PBEsol on HSE06 bands + spin-orbit coupling run on GaBPSb (P3m1) finished: basal-plane hole mobility at 300 K = 2386 cm² V⁻¹ s⁻¹, mobility of holes in the c direction at 300 K = 728.5 cm² V⁻¹ s⁻¹, hole mobility parallel to the applied stress at 300 K = 728.5 cm² V⁻¹ s⁻¹, μ_p (⊥ stress, avg., 300 K) = 2386 cm² V⁻¹ s⁻¹